Calculations on cubic ScTi3N4 (Pm-3m) with OFR2 yield a DOS near EF (about ±0.2 eV) of 0.406 states/eV per atom.